## gaseous SF5Cl, name: chloropentafluorosulfur
G0W0@ωB97X-D3(BJ)//ωB97X-D3(BJ) results
remark: not checked against measurements
electron binding energy of occupied level 10, numbered downward from the highest with degenerate levels taken together: 21.3 eV
electron binding energy of occupied level 11, numbered downward from the highest with degenerate levels taken together: 22.0 eV
electron binding energy of occupied level 12, numbered downward from the highest with degenerate levels taken together: 25.5 eV
electron binding energy of occupied level 13, numbered downward from the highest with degenerate levels taken together: 28.1 eV
electron binding energy of occupied level 14, numbered downward from the highest with degenerate levels taken together: 38.7 eV
electron binding energy of occupied level 15, numbered downward from the highest with degenerate levels taken together: 39.7 eV